Simulation summary

compound & space group & system & theory & result \\
\hline
rhombohedral ZnInPS & R3m & (11-20) facet & r²SCAN & surface energy γ 0.54 J m⁻² \\
orthorhombic Mg$_{2}$(BO$_{3}$)F & Pnma & - & r²SCAN & heat of formation -3.10 eV per atom \\